LDA gives the (001) facet of PbO2 (lead dioxide) (C2/m, #12) (8.4 Å thick film) (remark: doubtful: it includes the strain energy of another functional's geometry) a surface energy σ of 0.94 J/m2. HSE06 gives the (010) facet of PdAgS4 (palladium silver sulfide) (P2/c, #13) (11.6 Å thick film) (remark: doubtful: it includes the strain energy of another functional's geometry) a surface energy σ of 0.12 J/m2. rSCAN predicts that ordered MgS0.5Se0.5(110) surface (I-42d, #122) (6.1 Å thick film) has a conduction band minimum below the vacuum level of 2.97 eV. HSE06 gives Cs4CdFeF8 (cesium cadmium iron fluoride) (Cmmm, #65) a largest local spin magnetic moment μ_spin of 3.577 Bohr magnetons and an alloy formation enthalpy from the I4/mmm parent compounds Cs2CdF4 and Cs2FeF4 of -1.602 meV atom⁻¹. MACE-MPA-0 (machine-learned potential) gives SrCaHgAs2 (strontium calcium mercury arsenide) (Cmc21, #36) a Voigt–Reuss–Hill shear modulus of 24.97 GPa, an E_VRH of 63.19 GPa, a Poisson's ratio (Voigt–Reuss–Hill average) of 0.265, a longitudinal wave velocity of the polycrystalline aggregate of 3.657 km s⁻¹, an isotropic aggregate VS of 2.067 km s⁻¹ and a Debye characteristic temperature from elastic data of 227.7 K. r2SCAN gives the (010) surface of TlGaO2 (Ima2) (4.0 Å film) a conduction band minimum below the vacuum level of 3.04 eV. r2SCAN predicts that LaNi2Zn5 (Immm) has a DOS within ~0.2 eV of EF of 0.513 states/eV per atom. HSE06 predicts that Cd2SiGeP4 (I-4, #82) has a Voigt–Reuss–Hill shear modulus of 41.78 GPa, an E_VRH of 106.6 GPa, an alloy formation enthalpy from the I-42d parent compounds CdSiP2 and CdGeP2 of 0.037 meV atom⁻¹, a Poisson's ratio (Voigt–Reuss–Hill average) of 0.275, a longitudinal wave velocity of the polycrystalline aggregate of 5.614 km s⁻¹ and an isotropic aggregate VS of 3.126 km s⁻¹.